DFT results

With DFT (PBEsol), we obtain for tetragonal Sn3SeTe2 in I4/mmm a formation energy of -0.32 eV per atom.
With PBE+U, we obtain for orthorhombic Ni4MnVO8 in Imm2 a formation energy of -1.60 eV per atom.
Calculations on tetragonal YIn3Te4 in I422 with SevenNet-0 (machine-learned potential) yield a formation energy of -0.54 eV per atom.
Calculations on monoclinic Hf2TiGeO8 in P2 with DFT (PBEsol) yield a formation energy of -3.01 eV per atom.
Calculations on chalcopyrite AgAlS2 with PBE+D3(BJ) yield a formation energy of -0.82 eV per atom.
With DFT (PBE), we obtain for monoclinic W3VS2Se6 in Pm (remark: doubtful: it includes the strain energy of another functional's geometry) a formation energy of -0.59 eV per atom.
With SevenNet-l3i5 (machine-learned potential), we obtain for rhombohedral AgNO3 in R3m a formation energy of -0.25 eV per atom. When AgNO3 (Pbca) is measured, the formation enthalpy is -124.4 kJ/mol (298 K).
Calculations on PbHfO3 in Cm with SevenNet-l3i5 (machine-learned potential) yield a formation energy of -2.43 eV per atom.